compound  symmetry  functional  formation enthalpy [eV/atom]
Pt₄Ru₂ScZr₅  I4mm, No. 107  r²SCAN+D3(BJ)+SOC  -0.93